Formula	Space group	Case	Theory	Smallest eigenvalue of the on-site force-constant matrix of O [eV/Å²]	Middle eigenvalue of the on-site force-constant matrix of O [eV/Å²]	on-site IFC of O (stiffest axis) [eV/Å²]
ZnTe	F-43m	O on Te's site, neutral, O relaxed off the site	GGA-PBEsol	2.8	12.6	12.6